DFT results

| Formula | Symmetry | Method | Remark | Formation energy per atom [eV/atom] | measured |
|---|---|---|---|---|---|
| tetragonal magnesium diiodide | P4/mmm, #123 | DFT-LDA | doubtful: it includes the strain energy of another functional's geometry | -0.9 | MgI2 (CdI2 type, P-3m1): formation enthalpy = -367 kJ/mol |
| trigonal InGaAsBi | P3m1, #156 | SevenNet-l3i5 (machine-learned potential) | - | 0.0 | - |
| trigonal TiZrHfN3 | P3m1, #156 | AM05 | doubtful: it includes the strain energy of another functional's geometry | -2.1 | - |
| rhombohedral GaAu3Ag3Sb | R3m, #160 | DFT-LDA | doubtful: it includes the strain energy of another functional's geometry | 0.1 | - |
| MgCd2ZnO4 | Pm | PBE+D4 | doubtful: it includes the strain energy of another functional's geometry | -1.5 | - |
| trigonal ordered Sn0.1875Ge0.5625Si0.25 | P3m1, #156 | DFT (PBEsol) | - | 0.1 | - |
| Ta4GaTe4Se4 | F-43m | DFT (PBEsol) | - | -0.6 | - |
| monoclinic Ge4S2TeSe | Pm, #6 | DFT-LDA | doubtful: it includes the strain energy of another functional's geometry | -0.2 | - |